Simulation summary

We ran RPBE//r2SCAN+rVV10 on the etch step *PtF + *F → PtF2(g) (the Pt is an adatom, and takes F from the terrace) on Pt(111) with 0.9 F/nm² on the terrace (surface unit cell of 1.07 nm²) (remark: not checked against measurements; its electronic state is in doubt; the product is barely a minimum) and found that its backward barrier from the adsorbed product state is 0.09 eV.
We ran r2SCAN on wurtzite Al0.67Sc0.33N with 8.33% Zn and 8.33% Si on the cation sublattice (fully relaxed Al24Sc16Si4Zn4N48 supercell, one special quasi-random structure) and found that its √(C33^D/ρ) is 8.46 km/s.
We ran ωB97X-D3(BJ) on gaseous NiCl2(PH3)⁺ (doublet, cation of: dichloro(phosphine)nickel) and found that its Hirshfeld charge q(Ni) is 0.37 e, its algebraically smallest Hirshfeld charge of an individual chlorine atom is -0.03 e, its most positive Hirshfeld charge on a single Cl atom is -0.01 e, its net Hirshfeld charge of the phosphine fragment is 0.68 e, its Hirshfeld spin population on the Ni atom is 0.92 and its minimum stockholder (Hirshfeld) spin population at an individual Cl atom is 0.06.
When the gas-phase dissociation Sn(NEtMe)3⁺ → Sn(NEtMe)2⁺ + NEtMe is calculated with ωB97M-V//ωB97X-D3(BJ) (remark: not checked against measurements; the ion is at best metastable), the D(0 K) is 1.69 eV.
When an N vacancy near the interface of Si3N4 on polar GaN surfaces (1.5 Å into amorphous Si3N4 from interface 1 (Ga face, (0001), of GaN), site bonded to 1 Ga + 2 Si) is calculated with HSE06 (remark: one site in one model; the defect moves or rebonds away from this site; this method missed its lab check), the a_iso (69Ga, atom with the most spin, q = 0) is 2209.5 MHz.
When the reaction O(surface) + H2S(g) → S(surface) + H2O(g) on rearranged form of bare β-Ga2O3(010), after replacing 5.1 O per nm² by S (surface unit cell of 1.37 nm²) is calculated with rev-vdW-DF2//r2SCAN+rVV10 (remark: not checked against measurements), the coverage-averaged reaction energy, 0 → this coverage is -0.95 eV and the interval-averaged reaction energy (coverage from 2.9/nm² to the current coverage) is -0.62 eV.
We ran PBEsol ΔSCF on r2SCAN+rVV10 geometries on a C atom (in C2H6Al; bonded to 3 H and Al, and to W of the surface) of the adsorbed product of the step AlMe3 → AlMe2* + Me* on clean W(110) surface (at a coverage of 0.88/nm²) (remark: its lab check passed, but had no case like this; the product may have lower forms) and found that its BE(C 1s) relative to the Fermi edge with single-line experimental calibration is 283.56 eV.
We ran HSE06 on r2SCAN geometries on an O atom (bonded to 2 In and 2 Zn at 1.99 to 2.17 Å) in amorphous In-Ga-Zn oxide (In:Ga:Zn = 2:1:1) (defect-free, quenched sample 5) (remark: such values missed their lab check; a learned potential made the glass) and found that its ¹⁷O quadrupolar coupling constant C_Q is 2.31 MHz.
We ran PW6B95-D3(BJ)//ωB97X-D3(BJ) on the gas-phase oxidative addition RhCp(CO) + CH3OH → RhH(CH3O)Cp(CO) (remark: the same calculation in ωB97M-V missed its lab check on activation energies) and found that its activation enthalpy at 298 K relative to the separated reactants on the singlet surface is 12.5 kJ/mol.
We ran r2SCAN on Si-site Ni at the coincidence heterointerface of NiSi2(111) and cubic (3C) SiC(111) with both surfaces terminated by Si (one antisite in an interface area of 1.13 nm², surface-cell ratio 9:13, relative rotation 13.9°, mismatch accommodated in SiC (2.9%, 2.9%)) (remark: not checked against measurements; an idealized interface, with no sites tried inside the SiC) and found that its solute binding energy at the most stable site relative to a substitutional site in bulk NiSi2, negative if bound is 0.48 eV.
We ran r2SCAN+rVV10 on rearranged NH2/NH-terminated amorphous Si3N4 after adsorption of 6.9 HF/nm² (surface unit cell of 1.16 nm²) (remark: a rebuilt layer, which a real surface needn't reach; from a provisional projection; one patch of a glass that a learned potential made) and found that its arithmetic mean of the H-N ICOHP over added H atoms bonded to 1 N is -8.92 eV and its ICOBI_avg (H–N) for added H with 1 H–N bonds is 0.87.
We ran HSE06+rVV10 on r2SCAN+rVV10 geometries on one Mg atom on free-standing pristine hexagonal bilayer SiO2 (remark: the same calculation in r2SCAN+rVV10 missed its lab check) and found that its adsorption energy at the most stable site, relative to the isolated atom (positive = bound) is 0.13 eV and its ETS (through-sheet penetration, free atom = 0) is 1.19 eV.